Relaxed structures from a DFT study of Se on N's site at the threading screw (c-type) dislocation in AlN (P63mc)

They can include metastable forms and reference structures, such as a clean host or a free molecule. Learned potentials proposed many of the starting structures, and made any amorphous part.

The defect in the dipole's cell (Al336N335Se, net moment 1 μB), relaxed in r2SCAN:
672
Lattice="17.0646 -18.8737 2.4891 20.2065 18.8737 -2.4891 0 0 9.9566" pbc="T T T"
N 26.654 11.681 -1.415
N 17.39 11.67 -1.296
N 20.475 11.689 -1.185
N 23.566 11.694 -1.227
N 15.858 14.33 -1.247
N 18.933 14.399 -1.057
Al 14.233 9.89 -0.996
N 22.028 14.401 -1.025
Al 26.676 9.878 -0.878
Al 15.799 7.223 -0.813
Al 25.112 7.193 -0.766
Al 15.811 12.536 -0.777
N 20.476 17.103 -0.759
Al 17.36 9.878 -0.744
Al 23.567 9.888 -0.69
Al 25.132 12.577 -0.667
Al 17.338 4.504 -0.561
Al 23.557 4.494 -0.559
Al 18.9 7.187 -0.646
Al 22.006 7.189 -0.632
Al 20.462 9.883 -0.643
Al 18.918 12.577 -0.591
Al 22.025 12.581 -0.556
Al 20.443 4.496 -0.485
Al 17.365 15.261 -0.448
Al 20.478 15.273 -0.354
N 34.384 1.807 -0.209
N 4.922 4.514 -0.096
Al 1.819 0.887 0.115
Al 4.912 0.887 0.106
N 31.183 1.823 0.107
N 7.984 4.629 0.106
Al 14.099 -0.921 0.193
Al 35.976 0.882 0.175
N 9.337 2.089 0.185
N 32.843 4.509 0.228
Al 7.95 0.932 0.261
Al 32.793 0.899 0.33
N 9.6 7.226 0.414
Al 15.758 -3.582 0.486
Al 25.054 -3.583 0.493
Al 6.462 3.603 0.492
N 11.068 -4.508 0.602
N 11.158 4.52 0.596
N 11.159 9.921 0.567
N 29.767 -4.506 0.746
Al 29.619 -1.452 0.665
Al 11.063 1.508 0.68
N 29.71 4.511 0.664
Al 12.662 -3.531 0.824
Al 7.982 6.362 0.818
N 12.707 7.22 0.773
Al 26.593 -6.339 0.917
Al 28.06 -3.755 0.946
Al 31.314 3.546 0.92
Al 9.45 3.785 0.892
N 28.187 7.195 0.866
N 14.26 9.911 0.905
N 12.868 1.973 1.037
N 26.638 9.879 1.022
N 7.99 -4.487 1.062
N 28.093 1.852 1.136
N 26.579 4.532 1.07
N 14.274 4.562 1.099
N 15.813 7.216 1.086
N 25.069 7.205 1.13
N 15.831 12.584 1.116
Al 11.134 -6.291 1.18
N 31.429 -1.921 1.186
N 9.576 -1.732 1.233
Al 11.117 6.318 1.178
N 17.369 9.892 1.154
N 23.543 9.901 1.21
N 25.103 12.597 1.235
Al 9.577 -8.997 1.317
Al 29.74 -6.294 1.32
N 17.332 4.477 1.338
N 23.511 4.497 1.342
Al 29.78 6.285 1.275
N 18.896 7.182 1.253
N 21.984 7.192 1.269
Al 12.673 9.011 1.339
N 20.455 9.894 1.257
N 18.925 12.599 1.308
N 22.013 12.602 1.344
N 4.919 -4.476 1.359
N 20.424 4.478 1.415
N 17.394 15.298 1.445
Al 9.574 -3.616 1.516
N 6.446 -1.774 1.54
N 25.012 1.824 1.48
Al 28.167 3.679 1.519
Al 28.225 8.98 1.461
Al 14.232 11.698 1.51
N 20.48 15.301 1.544
Al 8.026 -6.303 1.554
N 15.752 1.752 1.573
N 18.855 1.772 1.649
N 21.95 1.78 1.635
Al 12.697 3.69 1.563
Al 26.647 6.32 1.615
Al 14.232 6.351 1.584
Al 15.79 9.008 1.64
Al 31.344 -3.645 1.696
N 3.372 -1.77 1.69
N 34.418 -1.763 1.707
Al 25.106 8.99 1.712
Al 26.664 11.65 1.669
Al 17.33 6.297 1.814
Al 23.543 6.304 1.838
Al 18.902 8.983 1.81
Al 22.006 8.99 1.835
Al 17.364 11.673 1.781
Al 15.823 14.351 1.804
Al 6.485 -3.609 1.927
N 20.373 -0.922 1.948
N 23.429 -0.923 1.94
N 26.323 -0.841 1.933
Al 15.761 3.609 1.911
Al 25.078 3.636 1.904
Al 20.44 6.292 1.902
Al 20.466 11.68 1.892
Al 23.569 11.683 1.852
N 17.274 -0.929 1.976
N 1.813 0.925 2.014
N 4.914 0.933 2.011
Al 29.401 0.954 2
Al 18.926 14.37 2.023
Al 3.379 -3.601 2.096
N 14.075 -0.976 2.112
N 7.956 0.947 2.126
N 35.964 0.927 2.068
Al 26.515 0.957 2.104
Al 18.869 3.602 2.06
Al 21.977 3.606 2.055
Al 22.029 14.375 2.053
N 18.855 -3.614 2.244
Al 7.895 -0.881 2.234
Al 10.675 -0.704 2.214
N 29.262 -0.75 2.224
Al 14.122 0.948 2.185
N 32.771 0.95 2.244
N 18.876 -14.374 2.348
N 21.966 -3.615 2.253
Al 32.765 -0.96 2.321
Al 17.296 0.911 2.323
Al 20.404 0.912 2.336
Al 23.499 0.918 2.284
Al 20.485 17.067 2.312
N 15.753 -14.378 2.446
N 20.423 -6.298 2.431
N 15.742 -3.62 2.382
N 25.081 -3.603 2.398
Al 1.823 -0.908 2.403
Al 4.912 -0.908 2.353
Al 35.979 -0.911 2.417
N 10.982 1.014 2.448
N 6.48 3.628 2.398
N 17.319 -11.69 2.524
N 20.43 -11.676 2.493
N 18.873 -8.991 2.521
N 17.313 -6.303 2.487
N 23.542 -6.296 2.531
N 23.527 -11.633 2.614
N 15.767 -9.006 2.634
N 21.981 -8.973 2.556
Al 18.834 -1.783 2.645
Al 21.914 -1.78 2.641
N 14.205 -11.681 2.701
N 25.105 -8.972 2.747
N 14.206 -6.343 2.689
N 12.633 -3.683 2.729
Al 15.721 -1.769 2.718
Al 24.941 -1.76 2.718
Al 27.833 -1.662 2.743
Al 3.366 1.785 2.693
N 8.027 6.339 2.717
N 26.656 -6.274 2.819
N 28.178 -3.547 2.836
Al 6.445 1.791 2.787
Al 34.404 1.757 2.829
N 9.553 3.708 2.751
N 31.31 3.686 2.817
Al 17.327 -15.294 2.898
Al 20.431 -15.291 2.871
N 12.645 -8.997 2.887
Al 20.412 -4.48 2.897
Al 18.88 -12.596 3.044
N 11.082 -11.682 2.996
Al 17.316 -4.483 2.958
Al 23.518 -4.475 2.977
Al 4.914 4.491 2.979
Al 14.218 -15.299 3.071
Al 15.777 -12.6 3.147
Al 21.975 -12.579 3.09
Al 17.333 -9.902 3.149
Al 20.427 -9.884 3.112
Al 18.876 -7.186 3.067
Al 21.972 -7.171 3.094
N 11.087 -6.307 3.081
Al 9.494 1.863 3.053
N 11.157 6.292 3.079
Al 23.517 -9.856 3.231
N 9.538 -8.993 3.215
Al 15.787 -7.21 3.192
N 29.785 -6.231 3.221
Al 14.236 -4.543 3.173
Al 7.979 4.534 3.237
N 29.737 6.291 3.176
N 12.712 8.985 3.239
Al 14.232 -9.897 3.33
Al 25.073 -7.17 3.285
Al 26.619 -4.449 3.284
Al 12.719 -1.963 3.319
Al 32.902 4.529 3.275
Al 12.675 -12.589 3.389
N 9.432 -3.723 3.385
Al 31.395 1.949 3.4
N 28.048 3.754 3.398
N 28.196 8.986 3.36
N 14.294 11.664 3.408
Al 26.636 -9.857 3.489
Al 12.68 -7.209 3.478
N 7.965 -6.33 3.455
N 12.663 3.532 3.459
N 14.246 6.279 3.479
N 26.599 6.345 3.516
Al 9.565 7.207 3.484
N 15.817 8.975 3.538
Al 11.126 -9.902 3.624
Al 28.193 -7.155 3.614
N 31.39 -3.527 3.614
N 25.084 9.001 3.612
Al 11.126 9.899 3.645
N 26.646 11.668 3.569
Al 11.103 -4.521 3.669
N 29.622 1.467 3.716
Al 11.072 4.509 3.694
Al 29.746 4.483 3.731
N 17.345 6.269 3.713
N 23.527 6.288 3.741
N 18.917 8.97 3.709
N 22.004 8.985 3.736
N 17.399 11.663 3.676
N 15.9 14.346 3.693
Al 9.572 -7.215 3.839
Al 29.738 -4.425 3.805
N 6.444 -3.573 3.837
N 10.966 -1.362 3.807
N 15.775 3.565 3.802
N 25.045 3.599 3.817
N 20.441 6.274 3.802
N 20.479 11.685 3.792
N 23.564 11.699 3.752
Al 12.662 7.199 3.863
Al 28.217 7.194 3.936
N 18.957 14.383 3.923
N 3.36 -3.571 3.995
N 26.51 0.918 3.975
N 18.872 3.574 3.958
N 21.964 3.579 3.955
Al 14.238 9.875 3.986
N 22.04 14.4 3.953
N 7.916 -0.861 4.081
N 14.109 0.867 4.098
Al 26.669 9.873 4.105
Al 7.979 -4.597 4.179
Al 9.294 -2.056 4.21
N 17.288 0.877 4.215
N 20.399 0.881 4.236
N 23.483 0.883 4.189
Al 27.943 2.053 4.165
Al 14.19 4.491 4.154
Al 26.591 4.597 4.196
Al 15.777 7.188 4.164
Al 25.085 7.222 4.217
Al 17.356 9.867 4.231
Al 15.831 12.539 4.186
N 20.526 17.101 4.213
N 1.824 -0.875 4.3
N 4.901 -0.872 4.252
N 32.869 -0.868 4.25
N 36.004 -0.87 4.306
Al 12.437 1.766 4.253
Al 18.886 7.182 4.331
Al 21.991 7.195 4.349
Al 20.457 9.881 4.335
Al 23.559 9.897 4.29
Al 25.133 12.58 4.312
Al 4.92 -4.504 4.438
Al 17.305 4.493 4.414
Al 23.521 4.512 4.426
Al 18.925 12.567 4.389
Al 22.026 12.582 4.423
N 18.86 -1.815 4.543
N 21.943 -1.815 4.541
Al 20.421 4.498 4.493
Al 17.408 15.257 4.522
N 15.786 -1.827 4.613
N 25.001 -1.815 4.621
N 3.395 1.813 4.593
Al 15.691 1.804 4.593
Al 25.034 1.833 4.609
Al 20.496 15.271 4.621
Al 31.425 -1.903 4.66
Al 6.45 -1.806 4.679
Al 34.447 -1.809 4.728
N 6.53 1.815 4.688
Al 18.843 1.809 4.72
Al 21.952 1.814 4.715
N 34.463 1.815 4.728
N 17.323 -15.263 4.797
N 20.436 -15.259 4.771
N 20.43 -4.503 4.797
Al 3.372 -1.807 4.774
N 18.883 -12.578 4.944
N 17.321 -4.512 4.856
N 23.563 -4.502 4.881
Al 26.568 -0.849 4.933
N 9.71 1.865 4.911
N 4.946 4.504 4.882
N 14.205 -15.267 4.967
N 15.766 -12.581 5.047
N 21.992 -12.564 4.991
N 17.33 -9.9 5.049
N 20.438 -9.881 5.013
N 18.88 -7.198 4.967
N 21.995 -7.183 4.996
Al 17.325 -0.882 5.049
Al 20.401 -0.881 5.031
Al 23.47 -0.865 5.048
N 23.548 -9.863 5.13
N 15.786 -7.234 5.091
N 14.261 -4.622 5.068
Al 1.84 0.887 5.092
Al 4.95 0.884 5.094
Al 36.019 0.884 5.146
N 8.061 4.524 5.127
Al 17.325 -17.093 5.208
N 14.213 -9.885 5.229
N 25.117 -7.181 5.183
N 26.732 -4.468 5.19
N 12.908 -2.083 5.152
Al 14.294 -0.926 5.222
Al 8.14 0.926 5.189
N 31.541 1.996 5.242
N 32.902 4.58 5.176
N 12.659 -12.545 5.282
Al 18.876 -3.58 5.323
Al 21.979 -3.579 5.326
Se 29.1 -1.387 5.25
Al 18.882 -14.394 5.425
N 26.672 -9.871 5.388
N 12.65 -7.215 5.38
Al 15.783 -3.598 5.447
Al 32.975 0.903 5.355
N 9.611 7.205 5.382
Al 15.779 -14.401 5.523
N 11.094 -9.897 5.524
N 28.247 -7.182 5.514
Al 20.429 -6.277 5.51
Al 25.085 -3.564 5.487
Al 6.485 3.585 5.486
N 11.158 9.888 5.544
Al 17.335 -11.7 5.602
Al 20.429 -11.685 5.571
Al 18.882 -8.987 5.599
Al 21.976 -8.971 5.637
Al 17.336 -6.29 5.561
Al 23.531 -6.272 5.615
N 11.09 -4.512 5.567
N 11.178 4.511 5.587
N 29.735 4.481 5.638
Al 23.516 -11.66 5.701
Al 15.796 -9.008 5.715
N 9.543 -7.207 5.739
N 29.89 -4.527 5.722
Al 11.186 -1.498 5.656
Al 29.794 1.386 5.665
Al 14.239 -11.681 5.775
Al 25.082 -8.974 5.823
Al 14.267 -6.355 5.783
Al 9.582 3.537 5.813
Al 8.02 6.302 5.788
N 12.705 7.197 5.759
N 28.189 7.198 5.837
Al 26.639 -6.287 5.88
Al 12.797 -3.779 5.858
N 14.269 9.875 5.884
Al 12.68 -9.004 5.966
Al 28.264 -3.732 6.032
N 9.382 -1.965 6.021
N 28.005 1.923 5.995
Al 31.427 3.708 5.954
N 14.262 4.49 6.036
N 26.65 9.897 6.005
Al 11.125 -11.692 6.081
Al 11.133 -6.31 6.146
N 7.978 -4.554 6.083
N 26.601 4.542 6.099
N 15.81 7.186 6.06
N 25.076 7.21 6.117
N 17.379 9.863 6.13
N 15.869 12.517 6.083
N 12.675 1.741 6.2
Al 11.113 6.292 6.169
Al 29.778 6.283 6.236
N 18.902 7.173 6.231
N 21.993 7.184 6.249
N 20.462 9.888 6.236
N 23.55 9.904 6.19
N 25.116 12.607 6.211
Al 9.578 -9.001 6.293
Al 29.776 -6.315 6.305
N 4.921 -4.471 6.338
N 17.336 4.476 6.317
N 23.53 4.473 6.325
Al 12.676 8.989 6.318
N 18.935 12.587 6.29
N 22.022 12.602 6.323
N 20.434 4.472 6.394
Al 28.233 8.985 6.438
N 17.405 15.284 6.43
Al 9.553 -3.683 6.543
N 25.088 1.738 6.51
N 15.802 1.778 6.497
Al 12.676 3.621 6.49
Al 28.182 3.648 6.544
Al 14.227 6.301 6.538
Al 14.254 11.657 6.486
N 20.493 15.3 6.52
Al 8.021 -6.345 6.558
N 31.659 -1.82 6.559
N 34.573 -1.785 6.628
N 6.499 -1.744 6.575
N 18.877 1.771 6.622
N 21.978 1.767 6.617
Al 26.656 6.331 6.609
Al 15.795 8.981 6.614
Al 26.688 11.681 6.647
Al 31.423 -3.68 6.739
N 3.4 -1.766 6.675
Al 25.115 9 6.693
Al 17.335 6.292 6.793
Al 23.555 6.292 6.818
Al 18.911 8.97 6.789
Al 22.014 8.986 6.814
Al 17.386 11.637 6.761
Al 23.581 11.688 6.83
Al 15.886 14.252 6.814
Al 6.493 -3.604 6.907
N 26.728 -1.038 6.917
N 20.418 -0.925 6.93
N 23.522 -0.934 6.937
Al 15.769 3.611 6.889
Al 25.105 3.594 6.883
Al 20.447 6.286 6.882
Al 20.478 11.675 6.871
N 17.326 -0.929 6.954
N 1.843 0.927 6.993
N 4.961 0.935 6.99
Al 18.879 3.6 7.035
Al 21.99 3.596 7.037
Al 18.943 14.364 6.999
Al 22.043 14.376 7.031
N 17.348 -17.06 7.107
Al 3.389 -3.598 7.078
N 14.291 -0.938 7.085
Al 26.714 0.886 7.074
N 36.015 0.929 7.053
N 8.165 0.983 7.11
N 18.874 -3.615 7.223
N 21.986 -3.62 7.225
Al 8.131 -0.944 7.181
Al 11.563 0.725 7.181
Al 14.349 0.889 7.194
N 32.961 0.915 7.226
N 18.891 -14.375 7.326
Al 4.957 -0.905 7.336
Al 30.342 -0.71 7.266
Al 17.337 0.911 7.297
Al 20.428 0.909 7.316
Al 23.538 0.906 7.28
Al 20.51 17.063 7.3
N 15.776 -14.37 7.423
N 20.431 -6.301 7.41
N 15.767 -3.623 7.353
N 25.11 -3.648 7.374
N 11.271 -0.993 7.416
Al 1.858 -0.906 7.384
Al 33.129 -0.911 7.383
Al 36.066 -0.91 7.403
N 6.501 3.624 7.382
N 17.328 -11.687 7.502
N 20.44 -11.682 7.472
N 18.879 -8.993 7.5
N 21.989 -8.986 7.536
N 17.323 -6.306 7.462
N 23.545 -6.305 7.513
N 29.901 1.017 7.518
N 23.549 -11.671 7.597
N 15.774 -8.998 7.614
Al 18.871 -1.784 7.627
Al 21.966 -1.787 7.62
Al 25.093 -1.783 7.644
N 14.223 -11.658 7.676
N 25.104 -8.998 7.719
N 14.222 -6.33 7.683
N 12.693 -3.699 7.716
Al 15.798 -1.787 7.74
Al 3.395 1.787 7.668
Al 6.518 1.774 7.722
N 9.611 3.69 7.718
N 8.039 6.346 7.68
Al 20.446 -15.293 7.848
N 26.656 -6.341 7.768
Al 34.471 1.785 7.847
N 31.343 3.675 7.827
Al 17.343 -15.293 7.876
N 12.648 -8.99 7.866
Al 17.331 -4.488 7.932
Al 20.426 -4.482 7.875
N 28.24 -3.762 7.857
Al 14.242 -15.287 8.033
Al 18.888 -12.596 8.023
N 11.092 -11.676 7.983
Al 18.881 -7.188 8.046
N 11.092 -6.282 8.047
Al 23.525 -4.48 7.961
Al 12.752 -1.853 8.015
Al 4.926 4.484 7.961
Al 15.787 -12.593 8.123
Al 21.985 -12.591 8.071
Al 17.338 -9.899 8.129
Al 20.431 -9.89 8.091
Al 21.975 -7.181 8.074
N 11.161 6.312 8.07
N 29.74 6.278 8.137
Al 23.524 -9.884 8.207
N 9.543 -8.977 8.195
Al 15.798 -7.205 8.18
N 29.798 -6.326 8.203
Al 14.267 -4.527 8.2
Al 31.37 1.84 8.171
Al 8.007 4.547 8.167
N 12.711 8.995 8.217
Al 14.239 -9.882 8.31
Al 25.068 -7.203 8.259
Al 26.595 -4.55 8.26
Al 28.205 -1.98 8.284
Al 9.521 1.968 8.307
Al 32.921 4.512 8.293
N 28.199 8.977 8.338
Al 12.706 -12.551 8.373
N 9.586 -3.52 8.44
N 28.197 3.544 8.441
N 12.816 3.731 8.361
N 14.286 6.335 8.439
N 14.27 11.681 8.388
Al 26.633 -9.883 8.465
Al 12.683 -7.199 8.451
N 8.006 -6.273 8.453
N 26.642 6.285 8.502
Al 9.566 7.208 8.468
N 15.823 8.999 8.515
Al 11.127 -9.892 8.604
Al 28.186 -7.198 8.597
N 31.464 -3.795 8.579
N 25.099 8.985 8.59
Al 11.121 9.895 8.623
Al 11.176 -4.503 8.666
Al 11.144 4.523 8.652
Al 29.801 4.491 8.726
N 17.358 6.28 8.696
N 23.545 6.273 8.716
N 18.92 8.974 8.69
N 22.01 8.982 8.713
Al 9.59 -7.196 8.83
Al 29.789 -4.556 8.819
N 6.475 -3.559 8.797
N 29.934 -1.422 8.821
N 11.277 1.374 8.783
N 15.808 3.579 8.799
N 25.086 3.562 8.774
N 20.453 6.273 8.781
Al 12.678 7.214 8.829
N 18.895 3.574 8.934
N 21.988 3.572 8.934
Al 28.231 7.184 8.923
N 3.38 -3.57 8.976
N 26.697 0.815 8.989
N 14.328 0.869 9.042
Al 8.062 -4.487 9.137
N 8.142 -0.86 9.095
Al 26.665 4.498 9.145
Al 9.817 -1.76 9.247
N 4.959 -0.871 9.229
N 33.012 -0.881 9.227
N 17.348 0.877 9.195
N 20.431 0.879 9.214
N 23.537 0.873 9.171
Al 28.333 1.776 9.169
Al 12.951 2.061 9.181
Al 14.273 4.599 9.153
Al 31.609 -2.065 9.313
N 1.847 -0.877 9.282
N 36.032 -0.881 9.303
Al 4.951 -4.493 9.414
N 18.836 -1.813 9.525
N 21.933 -1.821 9.512
N 25 -1.848 9.526
Al 25.133 1.803 9.541
Al 6.56 -1.8 9.593
N 15.707 -1.812 9.641
N 3.366 1.815 9.567
N 6.452 1.832 9.618
Al 15.801 1.81 9.634
N 20.449 -15.258 9.748
Al 3.41 -1.805 9.746
Al 18.884 1.81 9.706
Al 21.991 1.807 9.693
N 17.337 -15.259 9.776
N 17.294 -4.503 9.835
N 20.411 -4.502 9.775
Al 34.493 -1.821 9.773
N 14.224 -15.258 9.937
N 18.884 -12.575 9.923
N 18.868 -7.193 9.947
N 23.525 -4.51 9.861
N 12.527 -1.859 9.873
N 15.77 -12.574 10.024
N 21.994 -12.571 9.971
N 17.322 -9.89 10.028
N 20.432 -9.882 9.992
N 21.98 -7.189 9.973
Al 17.288 -0.88 10.038
Al 20.393 -0.884 10.006
Al 23.478 -0.888 9.996
N 23.538 -9.875 10.105
N 15.76 -7.203 10.076
N 26.586 -4.622 10.143
N 14.18 -4.52 10.091
N 27.883 -2.094 10.106
Al 26.489 -0.913 10.075
Al 17.356 -17.086 10.19
N 14.208 -9.881 10.209
N 25.084 -7.225 10.159
N 12.666 -12.558 10.272
N 12.636 -7.204 10.349
Al 18.859 -3.579 10.3
Al 21.958 -3.579 10.308
Al 18.892 -14.391 10.404
N 26.665 -9.877 10.368
Al 15.79 -14.391 10.499
Al 20.431 -11.686 10.549
N 11.093 -9.895 10.502
N 28.219 -7.197 10.501
Al 17.323 -6.281 10.544
Al 20.419 -6.277 10.488
Al 17.335 -11.693 10.58
Al 18.878 -8.984 10.578
Al 21.971 -8.974 10.613
Al 23.518 -6.281 10.587
Al 23.519 -11.666 10.671
Al 15.785 -8.991 10.694
N 9.546 -7.199 10.726
Al 14.241 -11.68 10.76
Al 25.068 -8.993 10.802
Al 14.225 -6.3 10.754
Al 12.677 -8.994 10.943
Al 11.126 -11.693 11.053
N 17.318 -17.063 12.09
